Simulation summary

formula & space group & system & functional & remark & result \\
\hline
GaAs (F-43m) at 6.25% Zn occupancy of the Ga site (1.4×10²¹ Zn atoms per cm³) & - & periodic array of neutral dopants, at the undoped r2SCAN lattice, no spin-orbit coupling & DFT (r2SCAN) & the same calculation in HSE06 missed its lab check & calculated change in the band gap (undoped host with as many holes in jellium) 0.012 eV; rise of the absorption edge (undoped host with as many holes in jellium) 0.650 eV; optical effective mass (undoped host with as many holes in jellium) 0.439 m_e; unscreened plasma energy (undoped host with as many holes in jellium) 2.08 eV \\
diamond-cubic Ge & - & single vacancy, at the measured lattice, charge -3, spin 1/2, about C1 symmetry, nucleus: Ge with 3 Ge at 2.49 to 2.53 Å, with the most spin & r2SCAN on HSE06 geometries & probably depends on the cell's size; sensitive to the k-mesh & net spin on the atom (in its Voronoi cell) 0.161 electrons \\
clean (001)-oriented C54 TiSi2 surface & - & surface Ti atom (bonded to 7 Si, and to N of the adsorbate; 0.2 Å above the adsorbate-free surface's top heavy atom; one of 2 alike) beside reacted Sn(NMe2)4 (split into C2H6NSn (on Si and Ti), 2 × C2H6N (on Ti) and C2H6N (on Si)), coverage 0.64 per nm² & r2SCAN on r2SCAN+rVV10 geometries & the thin slab distorts; the surface is metastable, as it has a lower form; other products may be lower & Bader charge of Ti (ground state) 1.42 e; Bader charge of Ti (with the core hole, counting its charge) 1.01 e; range of the initial-state Ti 2p3/2 shifts over the like atoms (highest less lowest) 0.07 eV \\
O interstitial in amorphous In-Ga-O (In:Ga = 3:1) & - & at a site where it rests at charge 0 as a peroxide ion, with O bonded to In at 2.18 Å, In at 2.20 Å, In at 2.37 Å, and O bonded to Ga at 2.14 Å, In at 2.19 Å & HISS & a learned potential made the glass; not checked against measurements, and a related check on crystals missed; one site in one model & transition level below conduction band (0/-2) 0.93 eV; transition level above valence band (0/-2) 2.29 eV \\
AuAl2 & Fm-3m & one H atom captured by the Au monovacancy, H next to 4 Al & PBEsol on rescaled r2SCAN geometries & not checked against measurements & binding energy of interstitial H to the vacancy (positive if they attract, without zero-point energy) 0.91 eV; binding energy of interstitial H to the vacancy (positive if they attract, with zero-point energy from r2SCAN) 1.00 eV \\
a-InZnO (In:Zn = 1:1) & - & Zn atom (bonded to 4 O; 3.19 Å from the defect) at an O vacancy holding one H (charge +1; as H on metal; the missing O was bonded to 1 In and 3 Zn; nearest metals Zn at 1.7 Å, In at 2.2 Å, Zn at 2.4 Å, Zn at 2.5 Å and In at 3.3 Å) & LAK on r2SCAN geometries & such values missed their lab check; a learned potential made the glass & quadrupole coupling C_Q of ⁶⁷Zn -15.5 MHz \\
isolated neutral He–Sb atom pair & - & lowest electronic state found, relative to the separate atoms & scalar-relativistic ωB97M-V & not checked against measurements & interaction energy (0.8 Å apart) 58.17 eV; interaction energy (0.9 Å apart) 36.99 eV; interaction energy (1 Å apart) 23.71 eV; interaction energy (1.1 Å apart) 15.41 eV; interaction energy (1.2 Å apart) 10.23 eV; interaction energy (1.3 Å apart) 6.987 eV \\
a-InGaZnO (In:Ga:Zn = 2:3:1) & - & Ga atom (bonded to 4 O; 3.11 Å from the defect) at interstitial H (charge +1; as a hydroxyl; nearest metals In at 2.7 Å, In at 2.8 Å, In at 2.9 Å, In at 2.9 Å and In at 3.0 Å) & DFT (r2SCAN) & not checked against measurements; a learned potential made the glass; without the cell's charged background, about 0.2 eV higher per unit of positive charge; with the core hole its sign may differ & initial-state Ga 1s binding-energy shift (relative to its element's mean in the defect-free film) -0.01 eV; initial-state Ga 1s binding-energy shift (relative to the same atom without the defect) 0.14 eV \\
gas-phase reaction AlH2(CH3) → AlH(CH3) + H & - & - & rev-vdW-DF2//PBE0-D3(BJ) & not checked against measurements & reaction enthalpy at 298 K 345.0 kJ/mol \\
Ca3Tl5 & Cmcm & r2SCAN structure, axes b < a < c & hybrid DFT (HSE06) & - & ballistic conductance per area (across the (111) plane) 0.292 ×10¹⁵ S/m² \\
N2O adsorbed on bare Si0.5Ge0.5(100), with buckled dimers (p(2×2)) & - & coverage 0.82 per nm², reacted: split into N2 (unbound) and O (on Si), 1 N-O bond opened & HSE06-D3//r2SCAN+rVV10 & the same calculation in r2SCAN+rVV10 missed its lab check; one random arrangement of the alloy; other products may be lower & reactive adsorption energy from the gas (negative if exothermic) -4.35 eV \\
CH3C(CH)O* dissociation to CH3C(C)O* + H* at the (111) surface of copper & - & - & r2SCAN+rVV10//rev-vdW-DF2 & the same calculation in rev-vdW-DF2 missed its lab check & activation barrier from the adsorbed reactant 1.48 eV \\
e + SiFCl2I → Cl + SiFClI+ + 2e (dissociative ionization, gas phase) & - & - & B2GP-PLYP-D3(BJ)//ωB97X-D3(BJ) & not checked against measurements & thermochemical threshold energy at 0 K 12.37 eV \\
amorphous HfO2 film surface with an areal OH density of 6.7/nm² & - & reaction [C2H5O]* + HfCp(NMe2)3 → NMe2* + [C2H5O]Hf(C5H5)(NMe2)2 (HfCp(NMe2)3 = (cyclopentadienyl)tris(dimethylamido)hafnium) at a full inhibitor layer of ethanol (bound by EtOH + OH* → C2H5O* + H2O; 5.9 per nm²), 1.19 nm² cell, gas at 10 Pa & transition-state theory on HSE06-D3(BJ)//r2SCAN+rVV10 & not checked against measurements; a higher saddle may lie on the way; from a constrained structure, not a true saddle; one patch of a glass that a learned potential made; the constraint may raise the top; with estimated vibrations & log10 of the rate constant of the reaction from the adsorbed state in s⁻¹ (250 °C) -24.5 \\
amorphous Si3N4 surface with 4.3 NH2 and 4.3 NH groups per nm² & - & intact adsorbed MeCHO, coverage 0.86 per nm² & r2SCAN on r2SCAN+rVV10 geometries & one small patch, and a learned potential made the glass; the surface is metastable, as it has a lower form; at best metastable, as a reacted form is lower & shift of the vacuum level by the adsorbate (relative to the adsorbate-free surface) 0.09 eV \\
Ru dissolved interstitially in amorphous silicon nitride SiN:H with 20% H & - & mean over cells' lowest sites & PBEsol on r2SCAN geometries & not checked against measurements; the glass is a bond-switching model; this method may prefer other sites & transition level above valence band (0/-1) 2.36 eV \\
clean (111) surface of palladium & - & surface Pd atom (bonded to 9 Pd, and to O of the adsorbate; 0.1 Å above the adsorbate-free surface's top heavy atom) beside the adsorbed product of the step MoO2Cl2 → MoO2Cl* + Cl*, coverage 0.95 per nm² & RPBE ΔSCF on r2SCAN+rVV10 geometries & its lab check passed, but had no case like this; the product may have lower forms & core-level Pd 3d5/2 binding energy (from the Fermi level, calibrated to one measured line) 335.03 eV; core-level Pd 3d5/2 binding-energy shift (relative to the substrate's own line) -0.05 eV \\
Al3Ti & I4/mmm & Mg substitutional on Al, the 4d Al site, D022 structure & r2SCAN + defect scattering theory & not checked against measurements & residual resistivity in the dilute limit (averaged over directions) 2.94 μΩ cm per at.%; residual resistivity in the dilute limit (along a) 2.57 μΩ cm per at.%; residual resistivity in the dilute limit (along c) 3.68 μΩ cm per at.% \\
the gas-phase dissociation ScCl3(PH3) → ScCl2(PH3) + Cl & - & - & ωB97M-V//ωB97X-D3(BJ) & not checked against measurements; unsure, as CCSD(T) disagrees & bond dissociation energy at 0 K 5.15 eV \\
NH2 on HfN(100) with mixed Hf/N termination & - & 1.03 nm² cell & rev-vdW-DF2 & the surface itself rearranges; the program warned about an electronic state & work function (12.7 per nm²) 2.50 eV; mean Bader charge per adsorbate (12.7 per nm²) -0.59 e; work function (13.6 per nm²) 2.76 eV; mean Bader charge per adsorbate (13.6 per nm²) -0.58 e; work function (14.6 per nm²) 2.67 eV; mean Bader charge per adsorbate (14.6 per nm²) -0.57 e \\
Si3N4/Al0.25Ga0.75N (polar faces) & - & N vacancy (charge +1; 1.4 Å into the amorphous Si3N4 from the interface at the N face (000-1) of Al0.25Ga0.75N; nearest its centre are Si at 1.7 Å, Si at 1.7 Å and N at 2.6 Å) in a stack & PBEsol on HSE06 geometries & atoms' shifts narrowly missed their lab check; one small model of the interface; atoms move off their sites & initial-state Si 2p binding-energy shift caused by the defect (one atom 3.0 Å from the defect's centre) 0.43 eV; initial-state N 1s binding-energy shift caused by the defect (one atom 3.1 Å from the defect's centre, the lower in value of 2 sorts there) 0.16 eV; initial-state N 1s binding-energy shift caused by the defect (one atom 3.1 Å from the defect's centre, the higher in value of 2 sorts there) 0.52 eV; initial-state Si 2p binding-energy shift caused by the defect (one atom 3.1 Å from the defect's centre) 0.06 eV; initial-state Ga 2p binding-energy shift caused by the defect (one atom 3.2 Å from the defect's centre) 0.38 eV; initial-state N 1s binding-energy shift caused by the defect (one atom 3.2 Å from the defect's centre) 0.29 eV \\
low quartz (SiO2) & - & interstitial K atom, with the pure elements as reservoirs & rev-vdW-DF2 with HSE06 band edges & a lower state may be missing; not checked against measurements & formation energy with Fermi level in mid gap -0.10 eV; most stable charge with Fermi level in mid gap 1 e \\
Re2P & Pnma & r2SCAN structure, axes b < a < c & r2SCAN + Boltzmann transport with a constant mean free path & not checked against measurements & transverse orbital magnetoresistance Δρ/ρ (averaged over three axes, with field times mean free path at 100 T nm) 1.1 %; transverse orbital magnetoresistance Δρ/ρ (averaged over three axes, with field times mean free path at 1000 T nm) 23 %; longitudinal orbital magnetoresistance Δρ/ρ (averaged over three axes, with field times mean free path at 100 T nm) 0.47 %; longitudinal orbital magnetoresistance Δρ/ρ (averaged over three axes, with field times mean free path at 1000 T nm) 9.3 % \\
the gas-phase reaction LaCl3(NCMe) → LaCl3 + MeCN & - & NCMe: acetonitrile & a collision-limit estimate on PBE0-D3(BJ) & not checked against measurements & log10 of an upper bound on the high-pressure rate constant in s⁻¹ (200 °C) 5.1; log10 of an upper bound on the high-pressure rate constant in s⁻¹ (300 °C) 7.2; log10 of an upper bound on the high-pressure rate constant in s⁻¹ (400 °C) 8.6 \\
amorphous In-Ga-Zn oxide (In:Ga:Zn = 3:1:2) & - & O atom (bonded to 1 Ga and 3 Zn at 1.84 to 2.16 Å), defect-free, quenched sample 4 & LAK on r2SCAN geometries & such values missed their lab check; a learned potential made the glass & quadrupole coupling C_Q of ¹⁷O -3.50 MHz \\
atomically smooth, adsorbate-free Al-terminated CuAl(001) in the C2/m structure & - & cut with its top layer 0.22 Å above the next (Al) layer, termination variant 1, primitive surface cell, cell with β = 125° & PBEsol + Boltzmann transport & the same calculation in r2SCAN missed its lab check on pure metals; the bare face reconstructs in a wider cell & diffuseness 1 - p of electron scattering (share of drift momentum lost, 0 if specular) 0.464; added resistivity times thickness per surface of a thick film (averaged over current directions) 10.76 μΩ cm nm; added resistivity times thickness per surface of a thick film (current along [010]) 5.38 μΩ cm nm; added resistivity times thickness per surface of a thick film (current along [100]) 16.05 μΩ cm nm; diffuseness 1 - p of electron scattering (share of drift momentum lost, 0 if specular) (before relaxation) 0.455; added resistivity times thickness per surface of a thick film (if it were fully diffuse) 23.19 μΩ cm nm \\
the reaction cyclo[C(CH3)CH2CH2CHCH]* → MeCpH* + H* on Ir(211) & - & MeCpH: 1-methylcyclopentadiene & r2SCAN+rVV10//rev-vdW-DF2 & the same calculation in rev-vdW-DF2 missed its lab check & activation barrier from the adsorbed reactant 0.03 eV \\
initially bare TiN(100), then modified (N replaced by 3 Cl: 1.4 per nm²) & - & recoil ejection of Cl from the surface, kick along the outward normal to the Cl atom, which has 1 Cl-Ti bond to the surface and is outermost, 0.71 nm² cell at 0 K & DFT (r2SCAN) & - & length of its Cl-Ti bond to the surface (before the kick) 2.30 Å; Bader charge of the kicked Cl (before the kick) -0.64 e; mean Bader charge of the Ti bonded to it (before the kick) 1.89 e \\
amorphous Al2O3 film surface with an areal OH density of 7.2/nm² & - & reaction [C6H6N]* + Ru(tmm)(CO)3 → [C6H6N]Ru(tmm)(CO)2* + CO (Ru(tmm)(CO)3 = tricarbonyl(trimethylenemethane)ruthenium) at a full inhibitor layer of aniline (bound by aniline + OH* → C6H6N* + H2O; 4.5 per nm²), less one molecule per cell,, 1.11 nm² cell, gas at 10 Pa & transition-state theory on rev-vdW-DF2//r2SCAN+rVV10 & not checked against measurements; an unconfirmed saddle; one patch of a glass that a learned potential made; the slab has a lower form; with estimated vibrations & log10 of the net rate per site in s⁻¹, ignoring competing reactions (150 °C) -17.9; log10 of the net rate per site in s⁻¹, ignoring competing reactions (250 °C) -14.8; log10 of the net rate per site in s⁻¹, ignoring competing reactions (350 °C) -12.7 \\
SiClI3 adsorbed on the (111) facet of CoSi2 with Si as the terminating layer & - & - & r2SCAN+rVV10//rev-vdW-DF2 & the same calculation in rev-vdW-DF2 missed its lab check & adsorption energy (negative if bound) -0.69 eV; formation energy (against HCl(g), SiH4(g), HI(g) and H2(g)) -3.55 eV \\
the reaction CHNH2* → CHNH* + H* on Mo(321) & - & - & optB88-vdW//rev-vdW-DF2 & not checked against measurements & reaction energy (each species adsorbed separately) -1.04 eV \\
gas-phase dissociative electron attachment e⁻ + InMe2(dmae) → InMe(dmae) + CH3⁻ & - & dmae: 2-dimethylaminoethoxo & PBE0-D3(BJ)//ωB97X-D3(BJ) & not checked against measurements & thermochemical threshold energy at 0 K 2.73 eV \\